Computed values

Crystal  Case  Functional  Remark  Most stable defect charge state at the valence-band edge of 4H-SiC [e]  Stable charge q for a Fermi energy at the 4H-SiC conduction-band edge [e]
Si vacancy near the 4H-SiC/nitrided SiO2 interface, polar faces  3.8 Å into the 4H-SiC from interface 2, the C face, (000-1), of 4H-SiC against nitrided SiO2, at a site bonded to 4 C  HISS  one site in one model; shallow levels aren't counted; the defect moves or rebonds away from this site; its rebonding leaves an atom further out short of a bond  2  -3